First-principles data

Al(EtCp)Cl2 adsorbed on Al/Ru-terminated RuAl(110) by RPBE//rev-vdW-DF2 (remark: the same calculation in rev-vdW-DF2 missed its lab check on binding energies; an adsorbate's ring lies on the surface, and has nearly left its metal) → harmonic free energy of adsorption at 10 Pa (200 °C) 0.32 eV, harmonic free energy of adsorption at 10 Pa (300 °C) 0.63 eV, harmonic free energy of adsorption at 10 Pa (400 °C) 0.94 eV
CH3I adsorbed on the Al/Cu-terminated (101) surface of θ-CuAl2 by rev-vdW-DF2 (remark: this method missed its lab check on binding energies) → harmonic free energy of adsorption at 10 Pa (200 °C) 0.64 eV, harmonic free energy of adsorption at 10 Pa (300 °C) 0.85 eV, harmonic free energy of adsorption at 10 Pa (400 °C) 1.05 eV
SiCl3CH3 adsorbed on Si/Ti-terminated C54-TiSi2(131) (axes a < b < c) by r2SCAN+rVV10//rev-vdW-DF2 (remark: the same calculation in rev-vdW-DF2 missed its lab check on binding energies) → harmonic free energy of adsorption at 10 Pa (200 °C) 0.22 eV, harmonic free energy of adsorption at 10 Pa (300 °C) 0.47 eV, harmonic free energy of adsorption at 10 Pa (400 °C) 0.70 eV
SiH3I on the Co/Si-terminated (110) surface of CoSi2 by r2SCAN+rVV10//rev-vdW-DF2 (remark: the same calculation in rev-vdW-DF2 missed its lab check on binding energies) → harmonic free energy of adsorption at 10 Pa (200 °C) -0.48 eV, harmonic free energy of adsorption at 10 Pa (300 °C) -0.23 eV, harmonic free energy of adsorption at 10 Pa (400 °C) 0.02 eV
CH3C(CH3)NH on the Hf/N-terminated (100) surface of HfN by RPBE//rev-vdW-DF2 (remark: the same calculation in rev-vdW-DF2 missed its lab check on binding energies) → harmonic free energy of adsorption at 10 Pa (200 °C) 0.46 eV, harmonic free energy of adsorption at 10 Pa (300 °C) 0.74 eV, harmonic free energy of adsorption at 10 Pa (400 °C) 1.02 eV
adsorbed SiH3F on the silicon-terminated (210) surface of HfSi (indexed with b < c < a) by r2SCAN+rVV10//rev-vdW-DF2 (remark: the same calculation in rev-vdW-DF2 missed its lab check on binding energies) → harmonic free energy of adsorption at 10 Pa (200 °C) -0.30 eV, harmonic free energy of adsorption at 10 Pa (300 °C) -0.04 eV, harmonic free energy of adsorption at 10 Pa (400 °C) 0.21 eV
AlH(CH3)2 adsorbed on Al-terminated NiAl(100) by r2SCAN+rVV10//rev-vdW-DF2 (remark: the same calculation in rev-vdW-DF2 missed its lab check on binding energies; some starts fell apart, so it may be short-lived) → harmonic free energy of adsorption at 10 Pa (200 °C) -1.09 eV, harmonic free energy of adsorption at 10 Pa (300 °C) -0.81 eV, harmonic free energy of adsorption at 10 Pa (400 °C) -0.55 eV
O3* on Rh(100) by rev-vdW-DF2 (remark: this method missed its lab check on binding energies; a stray imaginary mode, so a lower structure may lie near; some starts fell apart, so it may be short-lived) → harmonic free energy of adsorption at 10 Pa (200 °C) -1.92 eV, harmonic free energy of adsorption at 10 Pa (300 °C) -1.69 eV, harmonic free energy of adsorption at 10 Pa (400 °C) -1.45 eV